Calculated properties

Formula  Space group  Method  Result
V$_{5}$MoCr$_{6}$  Cmmm  DFT (r2SCAN)  atomic volume 12.9 A^3/atom
Ce$_{4}$O$_{4}$Br$_{3}$Cl  Amm2  r2SCAN+rVV10 shifted to the HSE06 gap  zero-frequency electronic refractive index 1.95; high-frequency relative permittivity 3.80; 589 nm refractive index 1.98; double refraction at long wavelengths 0.040; birefringence at 589 nm 0.043; Abbe coefficient 45